Computed values

## amorphous SiO2 at a free-OH density of 1.4 nm⁻², ligand transfer O* + COCl2 → O-COCl* + Cl*, which hands Cl to a top Si atom (originally bonded to 4 O), 1.45 nm² cell
HSE06-D3(BJ)//r2SCAN+rVV10 results
remark: not checked against measurements; one patch of a glass that a learned potential made; the site is in a strained three-membered ring; the surface is metastable, as it has a lower form
adsorption energy before reaction (negative if bound): -0.58 eV
ΔE from the separated reactants to the product: -1.56 eV
best-site reaction energy, ΔEr, with the separated reactants as the zero of energy: -1.83 eV